Relaxed structures from a DFT study of F at the (10-13)[1-210] symmetric tilt grain boundary in hcp Ru

They can include metastable forms and reference structures, such as a clean host or a free molecule. Learned potentials proposed many of the starting structures, and made any amorphous part.

A slab (FRu131), relaxed in r2SCAN with the first 18 atoms held:
132
Lattice="8.1123 0 0 4.0562 8.2173 0 0 0 38.53" pbc="T T F"
Ru 3.381 5.483 18.54
Ru 6.085 5.483 18.54
Ru 8.789 5.483 18.54
Ru 2.029 1.065 18.611
Ru 4.733 1.065 18.611
Ru 7.437 1.065 18.611
Ru 2.029 3.547 19.868
Ru 4.733 3.547 19.868
Ru 7.437 3.547 19.868
Ru 4.733 7.319 19.875
Ru 7.437 7.319 19.875
Ru 10.141 7.319 19.875
Ru 2.029 1.07 21.126
Ru 4.733 1.07 21.126
Ru 7.437 1.07 21.126
Ru 3.381 5.483 21.204
Ru 6.085 5.483 21.204
Ru 8.789 5.483 21.204
F 3.382 0.579 5.068
Ru 1.921 0.85 6.499
Ru 4.845 0.851 6.499
Ru 7.441 0.918 6.509
Ru 4.728 4.719 6.727
Ru 7.439 4.66 6.744
Ru 10.152 4.723 6.726
Ru 4.715 7.179 7.536
Ru 10.162 7.18 7.536
Ru 6.08 2.729 7.681
Ru 8.799 2.729 7.68
Ru 3.383 2.72 7.763
Ru 3.383 5.123 8.814
Ru 6.103 5.164 8.791
Ru 8.776 5.162 8.79
Ru 2.052 0.636 8.987
Ru 4.714 0.637 8.987
Ru 7.439 0.67 9.004
Ru 2.023 3.133 9.985
Ru 4.742 3.133 9.986
Ru 7.439 3.134 9.98
Ru 4.736 6.91 10.199
Ru 7.438 6.938 10.196
Ru 10.141 6.91 10.198
Ru 0.684 1.132 11.204
Ru 3.383 1.134 11.201
Ru 6.083 1.132 11.204
Ru 3.382 4.878 11.412
Ru 6.09 4.882 11.404
Ru 8.788 4.881 11.405
Ru 6.089 7.327 12.414
Ru 8.788 7.326 12.413
Ru 11.495 7.319 12.404
Ru 2.03 2.901 12.629
Ru 4.734 2.901 12.629
Ru 7.438 2.893 12.636
Ru 7.439 5.338 13.648
Ru 4.736 5.343 13.65
Ru 10.141 5.343 13.651
Ru 0.678 0.889 13.823
Ru 3.382 0.896 13.83
Ru 6.086 0.889 13.824
Ru 3.382 3.334 14.864
Ru 6.086 3.34 14.871
Ru 8.791 3.34 14.872
Ru 6.086 7.107 15.047
Ru 8.789 7.107 15.047
Ru 11.494 7.108 15.048
Ru 2.03 1.345 16.027
Ru 4.733 1.344 16.027
Ru 7.438 1.341 16.023
Ru 4.733 5.099 16.302
Ru 7.437 5.099 16.299
Ru 10.141 5.099 16.302
Ru 4.734 7.539 17.25
Ru 10.142 7.539 17.25
Ru 7.437 7.538 17.25
Ru 6.084 3.082 17.547
Ru 8.788 3.082 17.547
Ru 3.38 3.085 17.553
Ru 3.379 3.079 22.199
Ru 6.084 3.079 22.199
Ru 8.788 3.079 22.199
Ru 4.733 7.538 22.493
Ru 7.437 7.539 22.493
Ru 10.141 7.538 22.493
Ru 4.733 5.104 23.445
Ru 7.437 5.104 23.445
Ru 10.141 5.104 23.445
Ru 2.029 1.346 23.71
Ru 4.733 1.346 23.711
Ru 7.437 1.346 23.711
Ru 6.086 7.11 24.688
Ru 8.79 7.11 24.688
Ru 11.494 7.11 24.688
Ru 3.382 3.345 24.869
Ru 6.086 3.346 24.869
Ru 8.79 3.346 24.869
Ru 0.677 0.889 25.909
Ru 3.381 0.889 25.908
Ru 6.085 0.889 25.909
Ru 4.734 5.324 26.107
Ru 7.438 5.324 26.107
Ru 10.142 5.324 26.107
Ru 2.029 2.882 27.115
Ru 4.734 2.882 27.115
Ru 7.438 2.882 27.115
Ru 6.086 7.332 27.326
Ru 8.79 7.332 27.326
Ru 11.494 7.332 27.326
Ru 3.382 4.897 28.337
Ru 6.086 4.897 28.336
Ru 8.79 4.897 28.336
Ru 0.677 1.121 28.539
Ru 3.381 1.121 28.539
Ru 6.085 1.121 28.539
Ru 4.734 6.872 29.542
Ru 7.438 6.872 29.542
Ru 10.142 6.872 29.542
Ru 2.03 3.128 29.728
Ru 4.734 3.128 29.728
Ru 7.438 3.128 29.728
Ru 2.031 0.726 30.812
Ru 4.736 0.726 30.812
Ru 7.439 0.726 30.812
Ru 3.382 5.176 30.997
Ru 6.086 5.176 30.997
Ru 8.79 5.176 30.997
Ru 3.382 2.685 31.823
Ru 6.086 2.685 31.823
Ru 8.79 2.685 31.823
Ru 4.735 7.116 32.035
Ru 7.44 7.116 32.035
Ru 10.144 7.116 32.035

A slab (FRu131), relaxed in r2SCAN with the first 18 atoms held:
132
Lattice="8.1123 0 0 4.0562 8.2173 0 0 0 38.53" pbc="T T F"
Ru 3.381 5.483 18.54
Ru 6.085 5.483 18.54
Ru 8.789 5.483 18.54
Ru 2.029 1.065 18.611
Ru 4.733 1.065 18.611
Ru 7.437 1.065 18.611
Ru 2.029 3.547 19.868
Ru 4.733 3.547 19.868
Ru 7.437 3.547 19.868
Ru 4.733 7.319 19.875
Ru 7.437 7.319 19.875
Ru 10.141 7.319 19.875
Ru 2.029 1.07 21.126
Ru 4.733 1.07 21.126
Ru 7.437 1.07 21.126
Ru 3.381 5.483 21.204
Ru 6.085 5.483 21.204
Ru 8.789 5.483 21.204
Ru 2.031 0.897 6.492
Ru 4.736 0.897 6.492
Ru 7.44 0.897 6.492
Ru 4.733 4.68 6.702
Ru 7.438 4.68 6.702
Ru 10.142 4.68 6.702
Ru 4.734 7.173 7.527
Ru 7.438 7.173 7.527
Ru 10.142 7.173 7.527
Ru 3.383 2.723 7.715
Ru 6.087 2.723 7.715
Ru 8.791 2.723 7.715
Ru 3.382 5.125 8.794
Ru 6.086 5.125 8.794
Ru 8.79 5.125 8.794
Ru 2.03 0.653 8.985
Ru 4.734 0.653 8.985
Ru 7.438 0.653 8.985
Ru 2.029 3.121 9.993
Ru 4.733 3.121 9.993
Ru 7.437 3.121 9.993
Ru 4.734 6.899 10.19
Ru 7.438 6.899 10.19
Ru 10.142 6.899 10.19
Ru 0.678 1.119 11.206
Ru 3.382 1.119 11.206
Ru 6.086 1.119 11.206
Ru 3.381 4.876 11.406
Ru 6.085 4.876 11.406
Ru 8.789 4.876 11.406
Ru 6.086 7.315 12.406
Ru 8.79 7.315 12.406
Ru 11.494 7.315 12.406
Ru 2.029 2.891 12.631
Ru 4.733 2.891 12.631
Ru 7.437 2.891 12.631
Ru 4.734 5.337 13.649
Ru 7.438 5.338 13.649
Ru 10.142 5.338 13.649
Ru 0.677 0.891 13.834
Ru 3.381 0.891 13.834
Ru 6.085 0.891 13.834
Ru 3.381 3.335 14.868
Ru 6.086 3.335 14.869
Ru 8.79 3.335 14.868
Ru 6.084 7.104 15.046
Ru 8.789 7.104 15.046
Ru 11.493 7.104 15.046
Ru 2.029 1.337 16.024
Ru 4.733 1.337 16.024
Ru 7.437 1.337 16.024
Ru 4.733 5.095 16.297
Ru 7.437 5.095 16.297
Ru 10.141 5.095 16.297
Ru 4.733 7.536 17.251
Ru 7.437 7.536 17.251
Ru 10.141 7.536 17.25
Ru 3.38 3.081 17.55
Ru 6.084 3.081 17.549
Ru 8.788 3.081 17.549
Ru 3.378 3.081 22.2
Ru 6.084 3.081 22.201
Ru 8.787 3.081 22.201
Ru 4.733 7.539 22.492
Ru 7.437 7.541 22.49
Ru 10.14 7.541 22.49
Ru 4.733 5.103 23.448
Ru 7.437 5.106 23.444
Ru 10.139 5.105 23.444
Ru 2.029 1.349 23.711
Ru 7.436 1.347 23.711
Ru 4.732 1.354 23.705
Ru 6.084 7.113 24.684
Ru 8.788 7.107 24.698
Ru 11.492 7.114 24.681
Ru 3.379 3.345 24.873
Ru 6.085 3.345 24.873
Ru 8.789 3.337 24.887
Ru 0.676 0.889 25.909
Ru 3.377 0.894 25.905
Ru 6.085 0.894 25.902
Ru 4.734 5.327 26.105
Ru 7.436 5.333 26.106
Ru 10.139 5.335 26.101
Ru 2.025 2.899 27.119
Ru 4.734 2.886 27.127
Ru 7.442 2.897 27.124
Ru 6.084 7.33 27.323
Ru 8.788 7.343 27.321
Ru 11.493 7.329 27.323
Ru 3.368 4.9 28.322
Ru 6.097 4.889 28.334
Ru 8.789 4.897 28.34
Ru 0.678 1.126 28.547
Ru 3.377 1.128 28.533
Ru 6.087 1.13 28.523
Ru 4.731 6.856 29.529
Ru 7.42 6.899 29.559
Ru 10.158 6.9 29.556
Ru 4.751 3.114 29.738
Ru 1.992 3.143 29.761
Ru 7.462 3.129 29.779
Ru 2.037 0.717 30.768
Ru 4.739 0.71 30.778
Ru 7.428 0.706 30.75
Ru 8.793 5.207 30.91
Ru 3.372 5.157 30.969
Ru 6.092 5.17 30.954
Ru 3.371 2.657 31.802
Ru 6.079 2.583 31.855
Ru 4.739 7.129 32.002
Ru 7.428 7.11 32.046
Ru 10.158 7.1 32.043
F 6.061 3.051 33.678

A slab (FRu132), relaxed in r2SCAN with the first 18 atoms held:
133
Lattice="8.1123 0 0 4.0562 8.2173 0 0 0 38.53" pbc="T T F"
Ru 3.381 5.483 18.54
Ru 6.085 5.483 18.54
Ru 8.789 5.483 18.54
Ru 2.029 1.065 18.611
Ru 4.733 1.065 18.611
Ru 7.437 1.065 18.611
Ru 2.029 3.547 19.868
Ru 4.733 3.547 19.868
Ru 7.437 3.547 19.868
Ru 4.733 7.319 19.875
Ru 7.437 7.319 19.875
Ru 10.141 7.319 19.875
Ru 2.029 1.07 21.126
Ru 4.733 1.07 21.126
Ru 7.437 1.07 21.126
Ru 3.381 5.483 21.204
Ru 6.085 5.483 21.204
Ru 8.789 5.483 21.204
Ru 2.031 0.894 6.493
Ru 4.735 0.894 6.493
Ru 7.439 0.894 6.493
Ru 4.732 4.677 6.702
Ru 7.437 4.677 6.702
Ru 10.141 4.677 6.702
Ru 4.733 7.17 7.527
Ru 7.437 7.17 7.527
Ru 10.141 7.17 7.527
Ru 3.382 2.72 7.715
Ru 6.086 2.72 7.715
Ru 8.79 2.72 7.715
Ru 3.381 5.122 8.794
Ru 6.085 5.122 8.794
Ru 8.789 5.122 8.794
Ru 2.029 0.651 8.985
Ru 4.733 0.651 8.985
Ru 7.437 0.651 8.985
Ru 2.028 3.118 9.994
Ru 4.732 3.118 9.993
Ru 7.436 3.118 9.994
Ru 4.733 6.897 10.19
Ru 7.437 6.897 10.19
Ru 10.141 6.897 10.19
Ru 0.677 1.117 11.206
Ru 3.381 1.117 11.206
Ru 6.085 1.117 11.206
Ru 3.38 4.873 11.406
Ru 6.085 4.873 11.406
Ru 8.789 4.874 11.406
Ru 6.085 7.313 12.406
Ru 8.789 7.313 12.406
Ru 11.493 7.313 12.406
Ru 2.028 2.889 12.631
Ru 4.732 2.889 12.631
Ru 7.436 2.889 12.631
Ru 4.733 5.336 13.649
Ru 7.437 5.336 13.649
Ru 10.141 5.336 13.649
Ru 0.677 0.889 13.834
Ru 3.381 0.889 13.834
Ru 6.085 0.889 13.834
Ru 3.381 3.334 14.868
Ru 6.085 3.334 14.868
Ru 8.789 3.334 14.868
Ru 6.084 7.102 15.046
Ru 8.788 7.102 15.046
Ru 11.492 7.102 15.046
Ru 2.029 1.336 16.025
Ru 4.733 1.336 16.024
Ru 7.437 1.336 16.025
Ru 4.732 5.094 16.297
Ru 7.436 5.094 16.297
Ru 10.14 5.094 16.297
Ru 4.733 7.535 17.25
Ru 7.437 7.535 17.25
Ru 10.141 7.535 17.25
Ru 3.38 3.081 17.549
Ru 6.083 3.081 17.549
Ru 8.788 3.081 17.549
Ru 3.379 3.078 22.199
Ru 6.083 3.078 22.199
Ru 8.788 3.078 22.2
Ru 4.733 7.537 22.493
Ru 7.438 7.538 22.492
Ru 10.141 7.538 22.492
Ru 4.733 5.102 23.446
Ru 7.438 5.102 23.446
Ru 10.14 5.102 23.447
Ru 2.029 1.346 23.711
Ru 4.733 1.346 23.711
Ru 7.437 1.346 23.711
Ru 6.085 7.109 24.685
Ru 8.789 7.109 24.688
Ru 11.493 7.109 24.686
Ru 3.381 3.344 24.87
Ru 6.086 3.343 24.871
Ru 8.79 3.343 24.872
Ru 0.676 0.888 25.909
Ru 3.381 0.888 25.91
Ru 6.084 0.887 25.91
Ru 4.734 5.323 26.104
Ru 7.439 5.323 26.108
Ru 10.141 5.323 26.108
Ru 2.029 2.882 27.124
Ru 4.733 2.883 27.116
Ru 7.438 2.882 27.125
Ru 6.086 7.333 27.32
Ru 8.79 7.332 27.324
Ru 11.494 7.332 27.321
Ru 3.383 4.9 28.33
Ru 6.085 4.9 28.33
Ru 8.79 4.887 28.34
Ru 0.677 1.12 28.536
Ru 3.38 1.118 28.541
Ru 6.086 1.118 28.541
Ru 4.734 6.869 29.537
Ru 7.437 6.868 29.543
Ru 10.143 6.868 29.543
Ru 2.017 3.112 29.748
Ru 4.734 3.124 29.73
Ru 7.45 3.111 29.748
Ru 2.031 0.72 30.805
Ru 4.735 0.717 30.81
Ru 7.438 0.719 30.803
Ru 3.383 5.173 30.983
Ru 6.084 5.174 30.983
Ru 8.79 5.173 30.968
Ru 3.41 2.685 31.83
Ru 6.058 2.683 31.829
Ru 8.789 2.614 31.881
Ru 4.735 7.104 32.03
Ru 7.438 7.106 32.035
Ru 10.144 7.106 32.035
F 8.781 2.996 33.74
